Calculated properties

crystal, space group, case, method, result
Cr2OSBr2, Pmmn, -, rVV10, ΔH_f -1.10 eV per atom
SnNi2Sb, P-6m2, +1.5% biaxial strain in the (11-20) plane, PBEsol+DMFT, maximum long-time d-shell magnetic moment in the paramagnetic phase 0.066 μ_B; instantaneous d-shell moment (maximum over sites) 0.964 μ_B; ratio of the quasiparticle effective mass to the band mass 1.244
ZrPbIn2O6, R3, on the lattice of Sc2PbZrO6, G0W0+BSE, optical transition energy (median) 6.924 eV
C10H7N3, P-1, "+2.4% biaxial strain in the (010) plane, other dimensions held", HSE06+D3(BJ), theoretical direct band gap 3.183 eV
AlGaZnS4, I-4, -, DFT (PBEsol), ΔH_f -0.89 eV per atom
Ba2BiTaO6, C2/m, +1% uniaxial strain along [100], DFT (PBEsol), lowest zone-center optical phonon frequency (negative if imaginary) 54.86 cm⁻¹; average electronic part of the relative permittivity 5.696; orientationally averaged refractive index in the long-wavelength limit 2.387
Ca2TaN3, C2/m, -, DFT (PBEsol), ΔH_f -1.36 eV per atom
NiRhVTa5, P1, -, r2SCAN meta-GGA, electronic density of states near the Fermi level (within about 0.4 eV) 0.814 states/eV per atom